Simulation summary

Compound & Symmetry & Case & experiment & Theory & Remark & Result \\
\hline
Sc₂S₃ & C2/c & Te_S defect (site 1 of 2), sublattice concentration 1/30 & undoped Sc2S3 (Fddd): band gap 2.78 eV & hybrid DFT (HSE06) & - & calculated largest spacing between adjacent energy levels near the Fermi level 1.508 eV; calculated HOMO-LUMO gap 1.508 eV \\
MoPd₆Zn & P4/mmm & V_Mo (q = 0) defect, calculated in a cell of 32 atoms & - & WC & - & near-Fermi-level density of states (DOS, window half-width ≈ 0.4 eV) 0.794 states/eV per atom \\
PtAg₃ & - & slab model of the (010) surface, approximately 8 Å thick, {110} in cubic notation, with gold replacing the outermost silver & - & HISS & - & calculated electronic band gap 0.0 eV \\
BaSrW₂O₈ & I-4 & - & - & DFT (r2SCAN) & doubtful & CBM effective mass 2.09 m_e \\
Sr3Al2Ge4 & C2/m & Zn substituting for Al, 1 in 6 & - & hybrid DFT (HSE06) & doubtful: it includes the strain energy of another functional's geometry & ΔE_sub 0.4 eV \\
Ti2O3 & - & (11-20) film, about 8 Å thick & - & DFT-PBEsol & - & near-Fermi-level density of states (DOS, window half-width ≈ 0.2 eV) 0.429 states/eV per atom \\
FrGaSSe & P-1 & (100) surface, 5.5 Å film & - & DFT (r2SCAN) & - & ionization energy 4.9 eV \\
Hf₃Zr₃GaSb₂ & P-62m & - & - & PET-OMAD-S (machine-learned potential) & - & lowest optical phonon frequency at Γ (imaginary shown as negative) 76.09 cm⁻¹ \\